{"compound": "ordered Cs0.5Rb0.5Pb", "space_group": "I4_1/acd", "method": "r2SCAN+rVV10", "bulk modulus [GPa]": 13}